Simulation summary

Q: What does DSH give for monoclinic C2Li2N2OS [Pm]?
A: The theoretical minimum direct band gap is 7.634 eV.